Calculated properties

HSE predicts that a complex of titanium replacing hafnium and tin replacing hafnium in monoclinic HfO2 (P2_1/c) (charge +1, spin 1/2, about C1 symmetry, nucleus: O with 1 Ti at 1.89 Å and 2 Hf at 2.16 to 2.21 Å, 2.58 Å from the atom with the most spin) has a net p spin on the atom (in its PAW sphere) of 0.081 electrons.
RPBE at r²SCAN's lattice gives a complex of nitrogen replacing oxygen and carbon replacing oxygen in sapphire (Al2O3) (defect charge +1, C1 point symmetry) (remark: the ground state's spin is unsure) a bond length N-C (at the defect) of 1.388 Å.
r²SCAN+rVV10 gives the reaction O-ZnEt* + H2O → O-Zn(OH)* + C2H6 (co-reactant's ligand exchange; following O-H* + ZnEt2 → O-ZnEt* + C2H6; the grafted Zn is bonded to one O and one OH of the surface) on hydroxylated rutile SnO2(110) with 4.7 terminal OH and 4.7 μ-OH per nm² (surface supercell of 1.29 nm²) (remark: not checked against measurements; sensitive to the slab's thickness) an adsorption energy before reaction (negative if bound) of -0.92 eV and a reaction energy (from the separated reactants to the separated products, at the best site found) of -0.53 eV.
ωB97M-V/SMD//B3LYP-D4 predicts that the aqueous reaction in which F⁻ breaks the Ge-Ge bond of the Ge model cluster Ge(OH)F2-GeH3 (explicit solvation by 3 further H2O, 1 mol dm⁻³ etchant, by an associative mechanism) (remark: this method missed its lab check; the change with temperature is unreliable; B3LYP-D4 and ωB97M-V disagree, so the saddle may be misplaced; ωB97M-V's barriers for Ge and SiGe are far above those from measured etch rates) has a Gibbs energy barrier at 80 °C (largest rise from the reactants or any minimum reached first) of 152.0 kJ/mol and a log10 of the Eyring rate per bond in s⁻¹ (80 °C, 1 mol/L of etchant) of -9.6.
DD-PBE0 on HSE06 geometries gives Pb on Si's site in alpha-quartz SiO2 (P3221) (charge -1, spin 1/2, about C1 symmetry, nucleus: O with 1 Si at 1.59 Å and 1 Pb at 2.18 Å, 2.18 Å from the atom with the most spin) an isotropic ¹⁷O hyperfine coupling a of -128 MHz, an axial ¹⁷O hyperfine coupling b (A∥ = a + 2b) of -43.5 MHz, a quadrupole coupling eQVzz/h of ¹⁷O of 4.51 MHz and a net spin on the atom (in its Voronoi cell) of 0.253 electrons.
binary-encounter-Bethe (BEB) theory on G0W0 levels//ωB97X-D3(BJ) predicts that gaseous Si(NEt2)(OMe)3 (name: (diethylamino)trimethoxysilane) (remark: not checked against measurements) has an electron-impact ionization rate coefficient (Maxwellian electrons, kT = 2 eV) of 6.1e-16 m³/s, an electron-impact ionization rate coefficient (Maxwellian electrons, kT = 3 eV) of 5.2e-15 m³/s, an electron-impact ionization rate coefficient (Maxwellian electrons, kT = 5 eV) of 3.6e-14 m³/s and an electron-impact ionization rate coefficient (Maxwellian electrons, kT = 10 eV) of 2e-13 m³/s.
rev-vdW-DF2 gives the Co_Ru defect 0.3 Å below the Ru(10-11) surface a height of Co above the clean surface's top atoms of -0.40 Å, a displacement of Co from the lattice site of 0.10 Å, a distance from Co to the nearest Ru of 2.56 Å, a Bader charge of Co of 0.07 e, a change in the slab's magnetic moment of 0.9 μB and a largest displacement of a host atom of 0.05 Å.
ωB97M-V with measured sublimation enthalpies and rev-vdW-DF2's formation energy of the solid gives the reaction 2 Co(acac)2(g) + 7 SiCl4(g) → Co2Si(s) + 6 SiCl2(g) + 6 C2H2(g) + 8 CO(g) + 16 HCl(g) (acac: acetylacetonate) (remark: this method missed its lab check) a reaction enthalpy at 298 K of 41.76 eV.
rev-vdW-DF2 gives the band of the wag of H bonded to two B (mixed with the motion of the slab's own bonds; Si-B stretch of BH bonded to B and Si; the lower in wavenumber of 2 such; one mode per cell) at the reacting site after the step Si-H* + B2H6 → Si-B2H5* + H2 on 2×1-reconstructed (100) face of silicon with one hydrogen atom chemisorbed on every dimer atom (simulation cell of 1.2 nm²) (remark: the product may have lower forms) a harmonic wavenumber of 481 cm-1.
HSE gives an O vacancy with 2 N in place of 2 O beside it near the interface of HfO2 on Si(001) (d = 0.3 Å from interface 1 (upper Si(001)/a-HfO2 interface) into amorphous HfO2) (remark: one site in one model; the defect moves or rebonds away from this site; a nearby site is lower; includes a wider rearrangement of the stack; not checked against measurements) a passivation reaction energy (negative if exothermic) exchanging atoms with N2 molecules and O2 molecules (Fermi level at mid-gap of Si) of 4.55 eV.
LAK on r²SCAN geometries predicts that an H atom (neighbours Ga at 1.52 Å (which has 3 O), Zn at 2.18 Å (4 O); nearest O at 2.04 and 2.60 Å) at an O vacancy with one H 3.7 Å away (charge -1; as H on metal; the missing O was bonded to 1 In, 1 Ga and 2 Zn; the metals nearest to the vacant site are Ga at 1.2 Å, Ga at 1.7 Å, Ga at 2.8 Å, Zn at 3.0 Å and In at 3.3 Å) in melt-quenched amorphous InGaZnO4 (quench rate 3 K/ps) (remark: such values missed their lab check, which had only other elements; a learned potential made the glass; it may ionize in a larger cell; metals trap two of the electrons, and in HSE06 such forms are almost never as stable as charge +1) has a quadrupole coupling C_Q of ²H of 0.082 MHz and a field-gradient asymmetry η of 0.12.
r²SCAN+rVV10 gives the reaction 1/2 I2(g) → I(surface) on initially bare Al(100), after adsorbing 0.8 I per nm² (1.27 nm² cell) (remark: this method missed its lab check) a mean reaction energy (from zero up to this coverage) of -1.43 eV.
HSE06 on r²SCAN geometries predicts that a Ga atom (bonded to 4 O; 3.28 Å from the defect) at an O vacancy (charge 0; the missing O was bonded to 1 Ga and 2 Zn; nearest metals Ga at 1.5 Å, Zn at 1.8 Å, Zn at 2.1 Å, Ga at 2.8 Å and Ga at 3.3 Å) in amorphous ternary oxide containing gallium and zinc in a mole ratio of 1 to 1 (remark: such values missed their lab check; a learned potential made the glass; the sign means little, as η is near 1) has a quadrupole coupling C_Q of ⁷¹Ga of -11.9 MHz.
GGA-PBEsol predicts that the band of the bend of OH bonded to three La (mixed with the bend of OH bonded to two La; the 2nd highest in wavenumber of 3 such; 2 modes per cell) at the reacting site before the step O-H* + MoO2Cl2 → O-MoO2Cl* + HCl on hydroxylated hexagonal La2O3(0001), with 10.0 OH per nm² (1.2 nm² cell) (remark: not checked against measurements; one of several forms of this termination) has an infrared intensity (per cell, field normal to the surface) of 49 km/mol.
HSE gives lithium replacing gallium in beta-Ga2O3 (C2/m) (charge +1, spin 3/2, on the Ga site with 4 O at a mean 1.84 Å, about Cs symmetry, nucleus: Li with 4 O at 1.81 to 1.93 Å, part of the defect, 1.93 Å from the atom with the most spin) (remark: the ground state is unsure) an isotropic ⁷Li hyperfine coupling a of -3.35 MHz, an axial ⁷Li hyperfine coupling b (A∥ = a + 2b) of -0.65 MHz, a quadrupole coupling eQVzz/h of ⁷Li of 0.19 MHz, a net spin on the atom (in its Voronoi cell) of -0.008 electrons, a net s spin on the atom (in its PAW sphere) of -0.001 electrons and a net p spin on the atom (in its PAW sphere) of -0.003 electrons.
r²SCAN+rVV10 predicts that the reaction Y(OCH3)2* + F* + CH3OH(g) → Y(OCH3)3* + HF(g) at a top Y atom (originally bonded to 3 O and 3 F) on fluorinated bixbyite Y2O3(111), with 3.1 F per nm² (1.94 nm² cell) (remark: not checked against measurements) has a reaction energy of the ligand's uptake of 0.59 eV.
r²SCAN gives an NbOI2-type monolayer of TaOFCl (Cl and F on alternate bridges, with the metals paired across Cl) (relaxed from a polar start) (remark: the same calculation in r2SCAN+rVV10 missed its lab check; it has no polar well) a polar displacement of the metals along the metal-oxygen chain axis of 0.000 Å.
HSE gives a complex of hydrogen in an interstitial position and magnesium replacing silicon in beta-Si3N4 (lowest-energy configuration for each charge state) (remark: the pair may not be bound; not checked against measurements) a transition level above valence band (-1/-3) of 4.68 eV, a pressure coefficient of the transition level's height above the valence band (-1/-3) of 11 meV/GPa and a pressure coefficient of the transition level's depth below the conduction band (-1/-3) of 3 meV/GPa.
r²SCAN gives a complex of lanthanum replacing hafnium and carbon replacing oxygen in HfZrO4 (Pc) (-1 charge state, polar o-phase, Hf and Zr ordered on alternate (001) planes, O site with O–Hf = 2.12–2.24 Å (×2) and O–Zr = 2.15–2.26 Å (×2)) a Bader charge of Zr (one atom 2.8 Å from the defect's centre) of 2.56 e, a Bader charge of O (one atom 3.0 Å from the defect's centre) of -1.35 e, a Bader charge of O (one atom 3.1 Å from the defect's centre) of -1.32 e, a Bader charge of O (mean over 2 atoms 3.2 Å from the defect's centre) of -1.32 e, a Bader charge of O (one atom 3.3 Å from the defect's centre) of -1.33 e and a Bader charge of O (one atom 3.7 Å from the defect's centre) of -1.31 e.
B3LYP-D4/C-PCM predicts that the wet chemical oxidation of the Si-Si bond of SiF3-SiH(SiH3)2 (Si cluster model) with aqueous H2O2 (stepwise oxidative pathway, 1 M etchant, 3 added explicit waters) (remark: this method missed its lab check) has a Gibbs energy rise at 25 °C (between the two points that set ωB97M-V's barrier) of 46.0 kJ/mol.
optB86b-vdW on r²SCAN geometries predicts that vacancy-mediated migration of palladium in IrAl (Pm-3m) (substituting for Al, as a complex with a vacant Al site) (remark: the same calculation in r2SCAN missed its lab check; may not be converged with the cell's size) has an activation energy of diffusion at a fixed vacancy concentration of 3.38 eV.
ωB97M-V/SMD//B3LYP-D4 gives the aqueous oxidation of the Si-Si bond of SiH(OH)-SiH2 in the ring SiH(OH)(SiH2)5 (a cluster model of amorphous silicon) by H2O2 (stepwise oxidative pathway, 1 M etchant, 3 added explicit waters) (remark: this method missed its lab check) a Gibbs energy barrier at 25 °C (largest rise from the reactants or any minimum reached first) of 89.4 kJ/mol, a log10 of the Eyring rate per bond in s⁻¹ (25 °C, 1 mol/L of etchant) of -2.9 and a log10 of the second-order Eyring rate constant per bond in L mol⁻¹ s⁻¹ (25 °C, dilute limit) of -2.9.
RPBE predicts that an isolated Mg adatom at the B-type step (triangular microfacet) on Rh(111) has an energy at the step's foot relative to the terrace of -0.588 eV.
ωB97X-D3(BJ) predicts that the association complex formed by SiH2(CH3)2 and BH3 in the gas phase before they exchange ligands to yield SiH3CH3 and BH2CH3 (multiplicity: singlet) has an entropy at 298 K and 1 bar relative to the separated reactants of -135.6 J/(mol K), a Si-B distance (additional bond between the two reactants) of 2.20 Å, a Si-B Mayer bond order (additional bond between the two reactants) of 0.33, a H-B distance (additional bond between the two reactants) of 1.29 Å, a H-B Mayer bond order (additional bond between the two reactants) of 0.44 and a total Hirshfeld charge on the first reactant's atoms of 0.23 e.
r²SCAN predicts that an O atom (bonded to 2 In and 1 Ga; 2.71 Å from the defect) at an O vacancy holding one H (charge -1; as H on metal; the missing O was bonded to 3 In and 1 Ga; nearest metals Ga at 1.8 Å, In at 2.2 Å, In at 2.4 Å, In at 2.7 Å and Ga at 2.8 Å) in amorphous In-Ga oxide (In:Ga = 1:2) (remark: not checked against measurements; a learned potential made the glass; metals trap two of the electrons, and in HSE06 such forms are almost never as stable as charge +1; includes a lasting rearrangement of the glass; without the cell's charged background, about 0.2 eV higher per unit of positive charge; with the core hole its sign may differ) has an initial-state O 1s binding-energy shift (relative to its element's mean in the defect-free film) of -0.18 eV and an initial-state O 1s binding-energy shift (relative to the same atom without the defect) of -0.05 eV.
binary-encounter-Bethe (BEB) theory on G0W0 levels//ωB97X-D3(BJ) predicts that gaseous Si(nBu)F3 (name: butyltrifluorosilane) (remark: this method missed its lab check) has a peak total electron-impact ionization cross section of 16.5 Å².
LDA on PBEsol geometries gives randomly distributed Si vacancies in CoSi2 (Fm-3m) (18% of Si sites or 12.1 defects per 100 total sites, initial magnetic moments parallel) (remark: the lattice partly rebuilt itself on relaxing; a cell changed shape, which a film might not allow; not fully relaxed) a mean size of an atom's magnetic moment of 0.00 μB and a largest size of an atom's magnetic moment of 0.00 μB.
harmonic transition-state theory on RPBE//rev-vdW-DF2 gives the reaction Ta((CH3)3CN)* → Ta* + (CH3)3CN* on Al-terminated Al3Ta(110) precovered with 17.2 Al per nm² (1.4 nm² cell) (remark: the surface itself rearranges; the layer rearranges into a higher form than its reference, and a lower one may exist; an adsorbed state may be short-lived; the barrier may be far too high, as the path may not begin at the reactant's lowest pose; a lower path, on which other bonds change too, may exist; only an estimate, as no saddle converged) a log10 of the forward rate constant in s⁻¹ (200 °C) of -8.7, a log10 of the forward rate constant in s⁻¹ (300 °C) of -4.8 and a log10 of the forward rate constant in s⁻¹ (400 °C) of -2.0.
transition-state theory on RPBE predicts that a single Ti adatom at a B step (with a triangular microfacet) of Co(0001) (remark: the same calculation in r2SCAN+rVV10 missed its lab check on barriers; the search for paths was incomplete) has a rate per path of hopping on the terrace (25 °C) of 5.4e+09 s⁻¹, a rate per path of hopping on the terrace (100 °C) of 1.9e+10 s⁻¹ and a rate per path of hopping on the terrace (250 °C) of 7.9e+10 s⁻¹.
PBEsol on rescaled r²SCAN geometries gives He trapped at a vacancy of Ir in IrSi (Pnma) (He next to 6 Si and 4 Ir, including the vacancy's formation, He taken from He gas, removed Ir referred to the pure element) (remark: not checked against measurements) a solution energy (without zero-point energy) of 3.22 eV and a solution energy (with zero-point energy from r2SCAN) of 3.32 eV.
HSE06-D3(BJ)//r²SCAN+rVV10 gives the etch step H(g) → H (on the site's neighbour Si), with none of the surface's bonds parted (the first reaction of H• near the Si-Si back bond of (*Si)2SiH2; once the site has reacted with 1 H2) on (100)-oriented Si0.5Ge0.5 with a 2×1 surface whose dimer atoms each carry one H (near the site: one Si that starts bonded to Si at 2.35, Si at 2.36, Si at 2.39 and Ge at 2.41 Å, 1.22 nm² cell) (remark: its k-points omit Γ, so the gap may be too wide; one random arrangement of the alloy) a computed gap of the thin slab with its surface states (before the step) of 2.15 eV, a highest occupied level of the slab (before the step, relative to vacuum) of -5.28 eV, a lowest unoccupied level of the slab (before the step, relative to vacuum) of -3.13 eV and a computed gap of the thin slab with its surface states (with the products adsorbed) of 0.81 eV.
r²SCAN gives tin replacing aluminum in MgAl2O4 spinel (Fd-3m) a distance from the Sn atom to its nearest neighbour, O (charge -1) of 2.24 Å and a displacement of the Sn atom from the lattice site (charge -1) of 0.28 Å.